formula  system  method  remark  result
a-InZnO (In:Zn = 1:5)  O atom (bonded to 4 Zn; 3.90 Å from the defect) at interstitial H (charge +1; as a hydroxyl; nearest metals Zn at 2.5 Å, Zn at 2.5 Å, Zn at 2.6 Å, Zn at 2.7 Å and Zn at 2.8 Å)  LAK on r²SCAN geometries  such values missed their lab check; a learned potential made the glass; includes a lasting rearrangement of the glass  C_Q(¹⁷O) 1.45 MHz
bare TiSi₂ (C54) (001)  reaction Si(nPr)(OMe)3 → C6H15O3Si* + H* (by C-H scission; Si(nPr)(OMe)3 = trimethoxy(propyl)silane), supercell area of 1.57 nm²  RPBE//r²SCAN+rVV10  r2SCAN+rVV10 missed its lab check on barriers; a lower, reacted state exists; includes a rearrangement of the surface; the slab has a lower form  transition-state energy relative to the adsorbed state 0.98 eV
reaction Ir(Cp)* → Ir* + (Cp)* on Ir(211)  -  harmonic transition-state theory on optB88-vdW//rev-vdW-DF2  the same calculation in rev-vdW-DF2 missed its lab check on barriers; no saddle, and the path may rise further  lg(k_fwd/s⁻¹) at 200 °C 7.6; lg(k_fwd/s⁻¹) at 300 °C 8.5; lg(k_fwd/s⁻¹) at 400 °C 9.2; log10 of the reverse rate coefficient in s⁻¹ per surface site at 300 °C, for unit coverages of the reacting species 8.8
Si(001)-(2×1) with first-layer atoms of Ge and all other surface sites capped by H  reaction SiHCl* → Si* + HCl(g) (elimination from an adsorbed fragment; the group's Cl leaves with one of its own H atoms) bridging the two atoms of one dimer (Ge and Ge), surface supercell of 2.36 nm²  r²SCAN+rVV10  not checked against measurements  E_act 2.63 eV; reverse barrier from the adsorbed products 0.30 eV